| Formula | Symmetry | experimental value | Functional | Result |
|---|---|---|---|---|
| Ge1 Li1 Mg1 | P-62m | - | PBE | net spin moment 0.00 μB/atom |
| Cu2 K1 Nb1 S4 | P-42m | - | HSEsol | calculated electronic band gap 2.84 eV |
| Na2ZrS3 | C2/m | - | r²SCAN | E_f -1.69 eV/atom |
| Se5 Ta3 Te1 | Cm | - | optB86b-vdW | E_f -0.73 eV/atom |
| Fe2CrO4 | P-4m2 | - | r²SCAN+U | mean atomic volume 10.8 Å3/atom |
| Al2 Ba6 Si7 Zn5 | P3m1 | - | r²SCAN | density 4.43 g/cm³; energy relative to competing phases 40 meV atom⁻¹; cohesive energy 3.38 eV/atom; density of states at the Fermi energy 0.30 per eV per atom |
| Ge1 La1 Te1 | P4/nmm | - | PBE | net spin moment 0.00 μB/atom |
| C3 Nb2 W1 | P63/mcm | - | r²SCAN | net spin moment 0.00 μB/atom |
| TaNbBe4 | Immm | - | r²SCAN | net spin moment 0.00 μB/atom |
| CsYbBr3 | Pm-3m | - | r²SCAN | E_f -2.18 eV/atom |
| Co1 I1 K3 O3 | P63/m | - | r²SCAN+U+rVV10 | E_f -1.46 eV/atom |
| K5 Na1 S3 | I-4m2 | - | HSEsol | calculated electronic band gap 3.26 eV |
| F6 Nb1 V1 | P-1 | - | r²SCAN+U+rVV10 | E_f -3.16 eV/atom |
| Li2LuYO4 | P21 | - | HSE06 | E_f -3.02 eV/atom |
| Co7 Ga6 Ge2 | R-3m | - | r²SCAN | shear modulus μ 80 GPa; Young's modulus (Y) 207 GPa |
| As2 Cu1 U1 | P4/nmm | - | r²SCAN | mean atomic volume 19.0 Å3/atom |
| Co1 O5 Sr3 | P-43m | - | r²SCAN+U | calculated minimum vertical gap between the valence and conduction bands 1.44 eV |
| Cs3 Sb3 Y2 | Pmmn | - | r²SCAN | mean atomic volume 45.0 Å3/atom |
| Co1 Fe2 Os1 | Fm-3m | - | r²SCAN+rVV10 | mean atomic volume 12.4 Å3/atom |
| NiMn2TiO6 | R3 | - | r²SCAN+rVV10 | mean atomic volume 9.8 Å3/atom |
| cobalt digermanide (CoGe2) | Cmce | - | PBEsol | net spin moment 0.00 μB/atom |
| Ca2 Eu1 O6 Sb1 | R3 | - | r²SCAN | shear modulus μ 60 GPa; Young's modulus (Y) 153 GPa |
| Ag2 Pb3 Se4 | R-3m | - | r²SCAN+rVV10 | mean atomic volume 26.3 Å3/atom |
| InAlCm2O6 | P21/c | - | r²SCAN | mean atomic volume 12.1 Å3/atom |
| Sc2Ni3Si6 | Cmmm | - | PBE | mean atomic volume 14.5 Å3/atom |
| UO3 | P212121 | - | r²SCAN | shear modulus μ 49 GPa; Young's modulus (Y) 125 GPa |
| Ge1 O6 Te1 Zn1 | P312 | - | r²SCAN | shear modulus μ 67 GPa; Young's modulus (Y) 175 GPa |
| ZnZrF6 | Fm-3m | - | HSE06 | calculated minimum vertical gap between the valence and conduction bands 8.86 eV; density 3.41 g/cm³; energy relative to competing phases -33 meV atom⁻¹ |
| F6 Mg1 Po1 | R-3 | - | r²SCAN | net spin moment 0.00 μB/atom |
| K1 Sb3 Zn4 | P4/mmm | - | r²SCAN+rVV10 | mean atomic volume 25.7 Å3/atom |
| cubic dicalcium stannide | - | Ca2Sn (Pnma): band gap = 0.9 eV (298 K) | r²SCAN | calculated minimum vertical gap between the valence and conduction bands 0.97 eV |
| Hg1 Li2 O2 | I4/mmm | - | r²SCAN | mean atomic volume 11.6 Å3/atom |